Calculated properties

NpSeI (Pmmn) was studied in r2SCAN+rVV10, where its magnetic moment per atom equals 0.0 μ_B/atom.

C28H28Cu2I2N6S2 (P-1) was studied in r2SCAN+rVV10 shifted to the HSE06 gap, where its RI (long-wavelength limit) equals 1.88, its optical dielectric constant equals 3.55, its n(589 nm) equals 1.97, its birefringence in the long-wavelength limit equals 0.342, its birefringence Δn at 589 nm equals 0.446 and its direct absorption edge (α = 1 μm⁻¹) equals 2.56 eV.

Within r2SCAN meta-GGA, YMnFeP2 (I-4m2) is found to have a DOS at the Fermi level of 0.31 per eV per atom.

Within r2SCAN meta-GGA, YMnPdSi2 (I-4m2) is found to have an Y 4d orbital occupancy per atom of 2.2, an occupied Y 4d band center relative to the Fermi level of -2.83 eV, a Mn 3d orbital occupancy per atom of 5.6, an occupied Mn 3d band center relative to the Fermi level of -3.11 eV, a Pd 4d orbital occupancy per atom of 9.3 and an occupied Pd 4d band center relative to the Fermi level of -4.16 eV.

Mg2FeRh4Sn (P4/mmm) was studied in r2SCAN meta-GGA, where its EFG Vzz (Fe) equals 0.24 ×10²¹ V/m², its asymmetry parameter of the electric field gradient at Fe equals 0.00, its EFG Vzz (Rh) equals 0.92 ×10²¹ V/m², its asymmetry parameter of the electric field gradient at Rh equals 0.86, its EFG Vzz (Sn) equals 0.92 ×10²¹ V/m² and its asymmetry parameter of the electric field gradient at Sn equals 0.00.

LaBiTe (P4/nmm) was studied in HSE06 hybrid DFT, where its bandgap calculated with spin–orbit coupling (SOC) equals 0.00 eV.

Within r2SCAN meta-GGA, TiPd8In2 (C2/m) is found to have a DOS at the Fermi level of 0.50 per eV per atom.

Rb3NpGe2O8 (C2/m) was studied in r2SCAN meta-GGA, where its effective density of states for holes at T = 300 K equals 3.1e+20 per cm³, its energy separation to the next valence band of the same spin equals 0.41 eV and its ΔE to VB top of opposite spin equals 0.96 eV.

Y2ScIn3Se6 (C2/m) was studied in r2SCAN+rVV10, where its elastic constant C11 equals 81.0 GPa, its elastic constant C12 equals 21.9 GPa, its elastic constant C13 equals 28.0 GPa, its elastic constant C22 equals 81.0 GPa, its elastic constant C23 equals 27.6 GPa and its elastic constant C33 equals 81.2 GPa.

Within r2SCAN+rVV10, Rb2ZrBr4F2 (C2/m) is found to have an average electron effective mass of 2.20 m₀.

Tl2Ag2CdF6 (C2/m) was studied in r2SCAN shifted to the HSE06 gap, where its index of refraction along b at a wavelength of 589 nm equals 1.86, its refractive index n for 589 nm light polarised at 43° to the c axis equals 1.89 and its n(589 nm) at 10° from the a axis equals 2.01.

Cs2NaCrH6 (P-3m1) was studied in r2SCAN meta-GGA, where its NN Cr–H separation equals 1.76 Å, its NN Na–H separation equals 2.28 Å and its NN Cs–H separation equals 3.14 Å.

ZnBeTe2 (Cm) was studied in r2SCAN+rVV10, where its splitting of the top two valence bands equals 0.02 eV.

Within r2SCAN meta-GGA, La3Cu4Zn2 (C2/m) is found to have a shear modulus G of 13.7 GPa, a Young's modulus E of 38.4 GPa, a Poisson's ratio ν of 0.40, a crystallographic density Dx of 6.93 g/cc, a modulus of hydrostatic compression of 60.4 GPa and an elastic anisotropy (universal index) of 0.35.

Y5Pd2As (I4/mcm) was studied in r2SCAN meta-GGA, where its smallest palladium–palladium separation d_min equals 2.88 Å, its NN Y–Pd separation equals 2.92 Å and its NN Y–As separation equals 3.16 Å.

Within r2SCAN+rVV10 shifted to the HSE06 gap, RbKSrH4 (I4mm) is found to have a RI (long-wavelength limit) of 1.63, an optical dielectric constant of 2.65, a n(589 nm) of 1.68, a birefringence in the long-wavelength limit of 0.011, a birefringence Δn at 589 nm of 0.016 and a νd of 17.

Within HSE06 hybrid DFT, K4TlF5 (I4/m) is found to have a calculated minimum vertical gap between the valence and conduction bands of 5.73 eV, a bandgap calculated with spin–orbit coupling (SOC) of 5.19 eV and a calculated lowest direct energy gap with spin–orbit effects of 5.21 eV.

La4N2Te3 (C2/c) was studied in r2SCAN+rVV10, where its NN La–N separation equals 2.36 Å and its NN La–Te separation equals 3.22 Å.

Cr2GeS4 (Fd-3m) was studied in r2SCAN meta-GGA, where its ratio of absorption cross-section to particle volume for a small sphere suspended in water at wavelengths of 400 to 700 nm equals 11 μm²/μm³ and its ratio of absorption cross-section to particle volume for a small sphere suspended in water at wavelengths of 700 to 1350 nm equals 6.6 μm²/μm³.

Sc5Rh6Sn (Immm) was studied in r2SCAN meta-GGA, where its DOS(EF) (with SOC) equals 0.43 per eV per atom.

Within r2SCAN meta-GGA, Cu3Al2(SeO3)6 (P21/c) is found to have a NN Se–O separation of 1.69 Å, a NN Al–O separation of 1.85 Å and a NN Cu–O separation of 1.93 Å.

ordered CsSr0.5Ca0.5Bi (P-4m2) was studied in r2SCAN+rVV10, where its EFG Vzz (Cs) equals 0.38 ×10²¹ V/m², its asymmetry parameter of the electric field gradient at Cs equals 0.75, its magnitude of e²qQ/h at the Cs site equals 0.031 MHz, its highest NQR transition frequency for Cs equals 0.006 MHz, its EFG Vzz (Sr) equals 3.13 ×10²¹ V/m² and its asymmetry parameter of the electric field gradient at Sr equals 0.00.

Ba3Sr8Ca (P-31m) was studied in r2SCAN meta-GGA, where its bulk modulus B0 equals 11 GPa.

ZrMo2O8 (P-3m1) was studied in r2SCAN+rVV10, where its Zr 4d orbital occupancy per atom equals 1.6, its occupied Zr 4d band centre relative to the VBM equals -3.04 eV, its Mo 4d orbital occupancy per atom equals 3.4, its occupied Mo 4d band centre relative to the VBM equals -3.52 eV, its O 2p orbital occupancy per atom equals 4.7 and its occupied O 2p band centre relative to the VBM equals -1.83 eV.

Ti2Ni2Sn (P4/mbm) was studied in r2SCAN meta-GGA, where its Sn 5p orbital occupancy per atom equals 3.1 and its occupied Sn 5p band center relative to the Fermi level equals -3.88 eV.

RbFeP2O7 (P21/c) was studied in r2SCAN+U, where its mean Bader atomic volume of rubidium equals 25.6 Å^3, its mean Bader atomic volume of iron equals 7.5 Å^3, its mean Bader atomic volume of phosphorus equals 2.8 Å^3 and its mean Bader atomic volume of oxygen equals 15.7 Å^3.

Within r2SCAN meta-GGA, Ag8GaAl4 (Amm2) is found to have an Al 3p orbital occupancy per atom of 2.5 and an occupied Al 3p band center relative to the Fermi level of -3.74 eV.

Within r2SCAN shifted to the HSE06 gap, Rb3Y3NpO8 (R-3m) is found to have a direct absorption edge (α = 1 μm⁻¹) of 3.59 eV, a calculated absorption onset energy minus bandgap of 0.35 eV, a direct absorption edge (α = 10 μm⁻¹) of 6.22 eV, a coefficient of direct absorption for 589 nm light of 0.00 per μm and an ideal solar conversion efficiency of a 0.5 micron thick PV cell without phonon-assisted absorption of 1.3 %.

Within r2SCAN+U+rVV10, MgMnIn2Br6 (P-1) is found to have a cell volume per atom of 29 A^3/atom.

Within r2SCAN meta-GGA, Pd2Pt4Au (C2/m) is found to have a ρλ along the worst axis of 10.4 ×10⁻¹⁶ Ω m².

La3BiS2 (P-3m1) was studied in r2SCAN+rVV10, where its EFG Vzz (Bi) equals 0.85 ×10²¹ V/m², its asymmetry parameter of the electric field gradient at Bi equals 0.00, its magnitude of e²qQ/h at the Bi site equals 8.66 MHz, its highest NQR transition frequency for Bi equals 1.44 MHz, its EFG Vzz (S) equals -0.63 ×10²¹ V/m² and its asymmetry parameter of the electric field gradient at S equals 0.00.

Within r2SCAN meta-GGA, PrB2O4Cl (P-1) is found to have a hole effective mass at 8° from the normal to the ac plane of 0.94 m₀ and a mh* (2° from a) of 8.7 m₀.